Q: What does revPBE0 give for tetragonal Cd$_{5}$S$_{3}$Te$_{2}$ in #119 (uniaxial strain ε = -0.75% along [001])?
A: The calculated smallest direct gap is 2.109 eV.